With r2SCAN+rVV10, we obtain for Pca2₁ HfO2 with 6.25% Al on cation sites, compensated by vacancies on 1.56% of O sites (coherent with the (111) plane of the polar phase at +2% biaxial strain, in its own most stable orientation, one SQS supercell (Hf30Al2O63)) an average volume per cation of 33.43 Å3 and an average in-plane stress (positive = tensile, negative = compressive) of 3.5 GPa.

Calculations on Pca2₁ ZrO2 with 6.25% Ti on the cation sites ((001) layer biaxially strained by +2%, one Zr30Ti2O64 quasirandom cell, no configurational averaging) with r2SCAN+rVV10 yield an average volume per cation of 34.64 Å3, a mean anion polar displacement (fluorite reference) of 0.237 Å and an average in-plane stress (positive = tensile, negative = compressive) of 6.9 GPa.

Calculations on In-substituted wurtzite AlN (33.3% cation-site substitution) ((0001) layer biaxially strained by +2%, one Al32In16N48 quasirandom cell, no configurational averaging) with r2SCAN+rVV10 yield an average volume per cation of 24.42 Å3, a lattice constant ratio (c/a) of 1.560, a ⟨u⟩ of 0.3859 and an average in-plane stress (positive = tensile, negative = compressive) of 7.3 GPa.

Calculations on Sn-doped m-HfO2 (P21/c), 6.25 cat% Sn (coherent with the (111) plane of the polar phase at -2% biaxial strain, in its own most stable orientation, one SQS supercell (Hf30Sn2O64)) with r2SCAN+rVV10 (remark: the monoclinic phase is strongly distorted) yield an average volume per cation of 34.14 Å3 and an average in-plane stress (positive = tensile, negative = compressive) of -4.3 GPa.

Calculations on wurtzite AlN with Zn on 8.33% of the cation sites and Si on 8.33% of the cation sites (stress-free, one quasi-random Al40Zn4Si4N48 cell, uniform polarization reversal through the layered hexagonal structure) with r2SCAN+rVV10 yield an average volume per cation in the transition-state structure of 19.57 Å3, a c/a ratio in the transition-state geometry of 1.290 and a calculated Eg (at the transition state) of 3.56 eV.

Calculations on polar orthorhombic (Pca21) Hf0.5Zr0.5O2 with La on 3.12% of the cation sites and Ta on 3.12% of the cation sites (stress-free, one quasi-random Hf15Zr15LaTaO64 cell, uniform polarization reversal through the tetragonal structure) with r2SCAN+rVV10 yield an average volume per cation in the transition-state structure of 33.90 Å3 and a calculated Eg (at the transition state) of 4.32 eV.

With r2SCAN+rVV10, we obtain for wurtzite GaN with Zn on 4.17% of the cation sites and Ti on 4.17% of the cation sites (stress-free, one quasi-random Ga44Zn2Ti2N48 cell, lowest unconstrained path found for polarization reversal in 48 formula units) an average volume per cation in the transition-state structure of 23.28 Å3, a c/a ratio in the transition-state geometry of 1.641 and a calculated Eg (at the transition state) of 2.13 eV.

With r2SCAN+rVV10, we obtain for Sc-doped layered hexagonal GaN (4.17% of cation sites, layers held flat) (fully relaxed Ga46Sc2N48 supercell, one special quasi-random structure) an average volume per cation of 22.33 Å3 and a lattice constant ratio (c/a) of 1.410.

With r2SCAN+rVV10, we obtain for Pca2₁ ZrO2 with 6.25% Sc on cation sites, compensated by vacancies on 1.56% of O sites (biaxially strained (0%) (001) film, single Zr30Sc2O63 SQS, coherent polarization reversal through the tetragonal structure) an average volume per cation in the transition-state structure of 33.91 Å3 and a calculated Eg (at the transition state) of 4.25 eV.

With r2SCAN+rVV10, we obtain for P42/nmc-phase Hf0.5Zr0.5O2 whose cation sites are 6.25% Y and whose O sites are 1.56% vacant, the vacancies compensating the dopant (coherent with the (001) plane of the polar phase at 0% biaxial strain, in its own most stable orientation, one SQS supercell (Hf15Zr15Y2O63)) (remark: the tetragonal cell is distorted, and is tetragonal only on average) an average volume per cation of 33.87 Å3 and an average in-plane stress (positive = tensile, negative = compressive) of 1.2 GPa.

Calculations on monoclinic (P21/c) ZrO2 with Ce on 6.25% of the cation sites (clamped to the polar phase's (111) plane at +2% biaxial strain, in its own lowest orientation, one quasi-random Zr30Ce2O64 cell) with r2SCAN+rVV10 yield an average volume per cation of 34.42 Å3 and an average in-plane stress (positive = tensile, negative = compressive) of -1.4 GPa.

With r2SCAN+rVV10, we obtain for (Al,Ga):Hf0.5Zr0.5O2, tetragonal P42/nmc, 3.12% Al plus 3.12% Ga cation-site substitution with compensating vacancies on 1.56% of O sites (fully relaxed Hf15Zr15AlGaO63 supercell, one special quasi-random structure) an average volume per cation of 33.12 Å3.

With r2SCAN+rVV10, we obtain for Pca2₁ ZrO2 with 6.25% Tb on cation sites, compensated by vacancies on 1.56% of O sites (fully relaxed Zr30Tb2O63 supercell, one special quasi-random structure) an average volume per cation of 34.36 Å3 and a mean anion polar displacement (fluorite reference) of 0.262 Å.

With r2SCAN+rVV10, we obtain for cation-deficient rocksalt Al0.67Sc0.33N with 18.8% Si and 6.25% compensating vacancies on the cation sublattice (fully relaxed Al20Sc16Si9N48 supercell, one special quasi-random structure) an average volume per cation of 18.69 Å3.

Calculations on Pca2₁ HfO2 with 12.5% Ti on the cation sites ((111) layer biaxially strained by +2%, one Hf28Ti4O64 quasirandom cell, no configurational averaging) with r2SCAN+rVV10 yield an average volume per cation of 33.42 Å3, a mean anion polar displacement (fluorite reference) of 0.225 Å and an average in-plane stress (positive = tensile, negative = compressive) of 4.7 GPa.

Calculations on layered hexagonal (held flat) AlN with Dy on 33.3% of the cation sites (stress-free, one quasi-random Al32Dy16N48 cell) with r2SCAN+rVV10 yield an average volume per cation of 24.56 Å3 and a lattice constant ratio (c/a) of 1.302.

Calculations on tetragonal (P42/nmc) Hf0.5Zr0.5O2 with Ce on 12.5% of the cation sites (stress-free, one quasi-random Hf14Zr14Ce4O64 cell) with r2SCAN+rVV10 yield an average volume per cation of 34.09 Å3.

With r2SCAN+rVV10, we obtain for Gd-substituted wurtzite AlN (16.7% cation-site substitution) ((0001) layer biaxially strained by -2%, one Al40Gd8N48 quasirandom cell, no configurational averaging) an average volume per cation of 22.45 Å3, a lattice constant ratio (c/a) of 1.639, a ⟨u⟩ of 0.3784 and an average in-plane stress (positive = tensile, negative = compressive) of -7.7 GPa.

With r2SCAN+rVV10, we obtain for Pca2₁ Hf0.5Zr0.5O2 with 6.25% La on cation sites, compensated by vacancies on 1.56% of O sites ((001) thin film, in-plane biaxial strain +1%, one Hf15Zr15La2O63 quasirandom supercell, homogeneous ferroelectric switching along the Pbcm path in which O²⁻ penetrates the cation planes) an average volume per cation in the transition-state structure of 33.84 Å3 and a calculated Eg (at the transition state) of 3.90 eV.

With r2SCAN+rVV10, we obtain for vacancy-compensated Ba-doped HfO2 in the antipolar Pbca structure, 3.12% Ba on cation sites, 1.56% V_O on O sites (coherent with the (001) plane of the polar phase at -3% biaxial strain, in its own most stable orientation, one SQS supercell (Hf31BaO63)) an average volume per cation of 32.80 Å3 and an average in-plane stress (positive = tensile, negative = compressive) of -3.9 GPa.

Calculations on cubic zinc-blende GaN with 33.3% of the cations substituted by La (fully relaxed Ga32La16N48 supercell, one special quasi-random structure) with r2SCAN+rVV10 yield an average volume per cation of 28.04 Å3.

Calculations on P42/nmc tetragonal ZrO2 containing 6.25% gallium and 6.25% tantalum on the metal sites (fully relaxed Zr28Ga2Ta2O64 supercell, one special quasi-random structure) with r2SCAN+rVV10 yield an average volume per cation of 33.51 Å3.

Calculations on wurtzite GaN alloyed with Ca and Zr at 25% and 25% of the cation sites, respectively (zero stress, single Ga24Ca12Zr12N48 SQS, lowest-energy unconstrained switching path found, 48 f.u. reversed) with r2SCAN+rVV10 yield an average volume per cation in the transition-state structure of 27.36 Å3, a c/a ratio in the transition-state geometry of 1.457 and a calculated Eg (at the transition state) of 1.67 eV.

Calculations on cubic zinc-blende AlN with 37.5% of the cations substituted by Sc (fully relaxed Al30Sc18N48 supercell, one special quasi-random structure) with r2SCAN+rVV10 yield an average volume per cation of 23.57 Å3.

With r2SCAN+rVV10, we obtain for 6.25% Ge-substituted polar orthorhombic ZrO2 (Pca21) with layer-by-layer dopant filling of adjacent cation planes normal to b (stress-free conditions, Zr30Ge2O64 computational cell, 32 formula units reversing polarization by the lowest-barrier unconstrained path located) an average volume per cation in the transition-state structure of 33.90 Å3 and a calculated Eg (at the transition state) of 4.42 eV.

Calculations on the noncentrosymmetric orthorhombic Pca2₁ polymorph of Hf0.5Zr0.5O2 ((111)-oriented film at +2% epitaxial strain, biaxial, one Hf16Zr16O64 special quasirandom structure, uniform switching in which polar layers become spacers and vice versa) with r2SCAN+rVV10 (remark: another path to the same state is lower) yield an average volume per cation in the transition-state structure of 35.89 Å3 and a calculated Eg (at the transition state) of 5.08 eV.

With r2SCAN+rVV10, we obtain for wurtzite Al0.75Sc0.25N alloyed with Ca and Zr at 4.17% and 4.17% of the cation sites, respectively (fully relaxed Al32Sc12Zr2Ca2N48 supercell, one special quasi-random structure) an average volume per cation of 23.31 Å3, a lattice constant ratio (c/a) of 1.535 and a ⟨u⟩ of 0.3945.

With r2SCAN+rVV10, we obtain for wurtzite AlN alloyed with Ca and Si at 8.33% and 8.33% of the cation sites, respectively ((0001) layer biaxially strained by +3%, one Al40Ca4Si4N48 quasirandom cell, no configurational averaging) an average volume per cation of 22.32 Å3, a lattice constant ratio (c/a) of 1.523, a ⟨u⟩ of 0.3909 and an average in-plane stress (positive = tensile, negative = compressive) of 10.9 GPa.

Calculations on columnar-ordered B-substituted wurtzite AlN (B on 25% of cation sites, filled columns parallel to the c axis) (Al36B12N48 cell at its equilibrium lattice parameters) with r2SCAN+rVV10 yield an average volume per cation of 18.28 Å3, a lattice constant ratio (c/a) of 1.597 and a ⟨u⟩ of 0.3827.

Calculations on aluminum- and germanium-doped Pca2_1 Hf0.5Zr0.5O2 with the two dopants on 6.25% and 3.12% of the cation sites respectively and 1.56% of the O sites vacant for charge compensation (unstressed, one Zr15Hf14Al2GeO63 SQS, uniform polarization inversion, polar → tetragonal → reversed polar) with r2SCAN+rVV10 (remark: the tetragonal structure is distorted) yield an average volume per cation in the transition-state structure of 33.30 Å3 and a calculated Eg (at the transition state) of 3.91 eV.

With r2SCAN+rVV10, we obtain for Mg-Hf co-doped h-BN-like Al0.67Sc0.33N (8.33% Mg, 8.33% Hf of cation sites), constrained to be planar (fully relaxed Al24Sc16Hf4Mg4N48 supercell, one special quasi-random structure) an average volume per cation of 22.93 Å3 and a lattice constant ratio (c/a) of 1.248.

With r2SCAN+rVV10, we obtain for monoclinic (P21/c) HfO2 with Sc on 6.25% of the cation sites and compensating vacancies on 1.56% of the O sites (clamped to the polar phase's (111) plane at +2% biaxial strain, in its own lowest orientation, one quasi-random Hf30Sc2O63 cell) an average volume per cation of 33.16 Å3 and an average in-plane stress (positive = tensile, negative = compressive) of -2.8 GPa.